DFT results

## InGaAs2 [P1]
PBE results
E_f: -0.28 eV/atom

## R-phase BiFeO3, external pressure of 3 GPa
r2SCAN results
calculated minimum direct energy gap: 1.893 eV

## IrWO5 [Amm2, No. 38]
PBEsol results
lattice parameter a: 3.757 angstrom
cell parameter along the b axis: 3.907 angstrom
cell parameter along the c axis: 12.30 angstrom
density ρ: 8.385 g cm⁻³
average nearest-neighbor distance ⟨d_NN⟩: 1.885 angstrom

## marcasite-type RuAs2 [Pnnm, No. 58], +3% biaxial strain parallel to (001), zero out-of-plane strain
PBE results
lowest zone-center optical phonon frequency (negative if imaginary): 116.6 1/cm

## Ge2N2Te, 2D sheet
PBEsol results
average nearest-neighbor distance ⟨d_NN⟩: 2.115 angstrom
out-of-plane distance between the outermost atoms: 7.132 angstrom
lattice parameter a: 3.120 angstrom
mean N-site bond distance (CN = 3): 1.916 angstrom

## Na2Be2O3 [P21/c, No. 14], applied [001]–[010] shear of +2.25%
CHGNet 0.3.0 (machine-learned potential) results
energy relative to the unstrained structure: 1.044 meV per atom
σ_shear: 1.617 GPa

## Ba10N5ClBr4 [R-3m]
PET-OMat-S (machine-learned potential) results
V/N: 30.0 Å^3/atom

## ordered Si0.5Ge0.5 [P63/mmc, No. 194]
r2SCAN results
N(E) within ~0.2 eV of E_F: 0.336 states/eV per atom
avg. Fermi velocity v_F: 11.83 10⁵ m/s
ΔE relative to P3m1: 439.5 meV per atom